With PET-MAD-S 1.6+D3(BJ) (machine-learned potential), we obtain for Y₄As₂Se₃ [P6̄m2, No. 187] a bulk modulus B of 64 GPa. Calculations on bcc Fe [Im-3m] with rev-vdW-DF2 yield a bulk modulus B of 213 GPa. As measured, it has a bulk modulus of 173 GPa (bcc).